Computed values

Q: What does hybrid DFT (HSE06) give for the vacancy–H complex (V_Al–Hᵢ) in wurtzite AlN (charge -1, spin 1/2, about Cs symmetry, nucleus: N with 3 Al at 1.80 to 1.82 Å, 3.36 Å from the atom with the most spin, mean of 2 alike)?
A: The ¹⁴N Fermi contact hyperfine constant is 4.88 MHz, the nitrogen-14 anisotropic hyperfine parameter (A∥ − a)/2 is 2.49 MHz, the net spin within the atom's Voronoi cell is 0.048 electrons, the atomic s spin population ρ_s (PAW sphere) is 0.002 electrons and the PAW-sphere p spin population of the atom is 0.034 electrons.

Task: estimate the PBEsol on HSE06 geometries result for Mn incorporated on the Si sublattice in β-Si₃N₄ (charge -1, spin 2, about Cs symmetry, nucleus: N with 2 Si at 1.69 Å and 1 Mn at 1.89 Å, 1.89 Å from the atom with the most spin).
Answer: ¹⁴N Fermi contact hyperfine constant -0.61 MHz, nitrogen-14 anisotropic hyperfine parameter (A∥ − a)/2 1.02 MHz, quadrupolar coupling constant C_Q for nitrogen-14 -1.58 MHz and net spin within the atom's Voronoi cell 0.091 electrons

Q: What does r2SCAN on HSE06 geometries give for the vacancy–H complex (V_N–Hᵢ) in Si₂N₂O (Cmc2₁) (charge -1, spin 1/2, about C1 symmetry, nucleus: N with 3 Si at 1.71 to 1.78 Å, 3.21 Å from the atom with the most spin) (remark: this charge is never the stable one; in a test radical the isotropic part was over 25% off the all-electron value)?
A: The ¹⁴N Fermi contact hyperfine constant is 32.6 MHz and the nitrogen-14 anisotropic hyperfine parameter (A∥ − a)/2 is 2.29 MHz.

Task: estimate the DD-PBE0 on HSE06 geometries result for Ni incorporated on the Ga sublattice in α-GaN (charge 0, spin 3/2, about C3v symmetry, nucleus: N with 1 Ni at 1.95 Å and 3 Ga at 1.95 Å, 1.95 Å from the atom with the most spin, mean of 4 alike).
Answer: ¹⁴N Fermi contact hyperfine constant 9.94 MHz, nitrogen-14 anisotropic hyperfine parameter (A∥ − a)/2 2.70 MHz, quadrupolar coupling constant C_Q for nitrogen-14 0.17 MHz and net spin within the atom's Voronoi cell 0.220 electrons